Simulation summary

According to LDA, COS (R3m) has a lowest q = 0 optical phonon frequency ν_opt (minus sign if imaginary) of 117.4 cm^-1. According to HSEsol, AlCr2YO6 (R3, rhombohedral) has a lowest q = 0 optical phonon frequency ν_opt (minus sign if imaginary) of 174.4 cm^-1. According to GFN1-xTB (tight binding), ScGa5N6 (Pmm2, orthorhombic) has a lowest q = 0 optical phonon frequency ν_opt (minus sign if imaginary) of 63.64 cm^-1. According to HSE06, PtEu (P6_3/mmc, hexagonal) has a lowest q = 0 optical phonon frequency ν_opt (minus sign if imaginary) of 71.59 cm^-1. According to PET-OMat-S (machine-learned potential), PdSc5Ge4 (P4/mmm, tetragonal) has a lowest q = 0 optical phonon frequency ν_opt (minus sign if imaginary) of 27.67 cm^-1. According to PBEsol, Pt5ScAs (P4/mmm, tetragonal) has a lowest q = 0 optical phonon frequency ν_opt (minus sign if imaginary) of 83.99 cm^-1. At the r²SCAN level, AgAlGeSe4 (I-4) shows a lowest q = 0 optical phonon frequency ν_opt (minus sign if imaginary) of 49.28 cm^-1. According to MACE-MPA-0 (machine-learned potential), Pb2V (P6_222, hexagonal) (remark: not the ground state; doubtful: it relaxed to a cell whose proportions differ from the given one's by over 8%) has a lowest q = 0 optical phonon frequency ν_opt (minus sign if imaginary) of 24.73 cm^-1. According to PET-OMat-S (machine-learned potential), AuInGeSe4 (I-4) has a lowest q = 0 optical phonon frequency ν_opt (minus sign if imaginary) of 35.11 cm^-1. According to PET-OMat-S (machine-learned potential), CoRh2Se6 (C2/m, monoclinic) has a lowest q = 0 optical phonon frequency ν_opt (minus sign if imaginary) of 76.06 cm^-1. At the PET-OMat-S (machine-learned potential) level, Ru4VGe3 (I4/mmm, tetragonal) shows a lowest q = 0 optical phonon frequency ν_opt (minus sign if imaginary) of 105.8 cm^-1. According to r²SCAN, NbMn4Co (F-43m) (remark: doubtful) has a lowest q = 0 optical phonon frequency ν_opt (minus sign if imaginary) of 106.8 cm^-1. At the PET-OMat-S (machine-learned potential) level, Ir2TiWO8 (Cmm2, orthorhombic) shows a lowest q = 0 optical phonon frequency ν_opt (minus sign if imaginary) of 143.9 cm^-1. At the MACE-MPA-0 (machine-learned potential) level, Sn3AlSc12 (P4/mmm, tetragonal) shows a lowest q = 0 optical phonon frequency ν_opt (minus sign if imaginary) of 57.69 cm^-1. At the PET-MAD-S 1.6+D3(BJ) (machine-learned potential) level, C20H20S2 (P-1, triclinic) shows a lowest q = 0 optical phonon frequency ν_opt (minus sign if imaginary) of 40.67 cm^-1. At the PBEsol level, Fe3Pd (Pmmn) shows a lowest q = 0 optical phonon frequency ν_opt (minus sign if imaginary) of 48.12 cm^-1.